formula  space group  method  optical constant k of the film at 365 nm  real part of the film's complex refractive index at 365 nm
BaPd5  P6/mmm, No. 191  r2SCAN, with independent particles  2.48  1.73
Co3O2(BO3) ludwigite  -  r2SCAN+U with the gap of HSE06, with independent particles  0.25  2.75
Ni3Be2Si  P-3m1, No. 164  r2SCAN+rVV10, with independent particles  1.58  1.95
Ba4TiNb9O18  P4/mmm  r2SCAN, with independent particles  1.30  2.06
Cu2SnTe2Se  Imm2, No. 44  r2SCAN+rVV10, with independent particles  1.58  2.83
Gd2RuPt  P4/mmm  r2SCAN, with independent particles  2.44  2.59
Er3Ag2Ga9  Immm  r2SCAN, with independent particles  3.60  2.39
Nb4Fe4Si7  I4/mmm, No. 139  r2SCAN, with independent particles  2.27  2.98
Sc2CoGeSi  C2/m, No. 12  r2SCAN, with independent particles  2.20  2.59
Ti5NbMn4  P4/mmm, No. 123  r2SCAN, with independent particles  3.22  3.36
B20 rhodium monosilicide  P213, No. 198  r2SCAN, with independent particles  2.11  3.01
SmIrSb  Pnma, No. 62  r2SCAN, with independent particles  2.02  2.76